{"compound": "AsGa", "space_group": "F-43m, No. 216", "system": "substitutional Ge on the As site at the As core of a Lomer dislocation, Burgers vector 1/2⟨110⟩, line along ⟨110⟩, glide plane (001), core structure: 5/7 ring, one defect per 16.0 Å of line", "method": "HSE06 on r²SCAN geometries", "remark": "the same calculation in r2SCAN missed its lab check in Si; includes the potential of a charged line, which depends on the cell; the crystal between the cell's cores is strongly sheared", "Eb to the dislocation (q = -1, Eb > 0 attractive) [eV]": 0.78}
{"compound": "CSi", "space_group": "P63mc, No. 186", "system": "C-site Si at the Si core of the basal 30° Shockley partial dislocation, 4H polytype, Burgers vector 1/3⟨1-100⟩, line along ⟨11-20⟩, glide plane (0001), core structure: glide set, with its core atoms paired along the line, one defect per 12.3 Å of line", "method": "r2SCAN", "remark": "this method missed its lab check in Si", "dislocation binding energy for a Fermi level 0.44 eV above the valence band maximum, positive if attractive [eV]": 1.41, "dislocation binding energy for a Fermi level 2.44 eV above the valence band maximum, positive if attractive [eV]": 1.41}
{"compound": "Si", "space_group": "Fd-3m", "system": "interstitial V at the perfect 60° dislocation, Burgers vector 1/2⟨110⟩, line along ⟨110⟩, glide plane (111), core structure: glide set, with a 5/7 ring and its core atoms paired along the line, one defect per 15.4 Å of line", "method": "HSE06 on r²SCAN geometries", "remark": "the same calculation in r2SCAN missed its lab check", "Eb to the dislocation (q = +1, Eb > 0 attractive) [eV]": 0.32, "Eb to the dislocation (q = +2, Eb > 0 attractive) [eV]": 0.31}
{"compound": "InP", "space_group": "F-43m", "system": "P vacancy at the P core of the 30° Shockley partial, Burgers vector 1/6⟨112⟩, line along ⟨110⟩, glide plane (111), core structure: glide set, with its core atoms paired along the line, one defect per 16.7 Å of line", "method": "r2SCAN", "remark": "this method missed its lab check in Si; includes the potential of a charged line, which depends on the cell", "dislocation binding energy for a Fermi level 0.49 eV above the valence band maximum, positive if attractive [eV]": 1.14, "dislocation binding energy for a Fermi level 0.99 eV above the valence band maximum, positive if attractive [eV]": 1.68}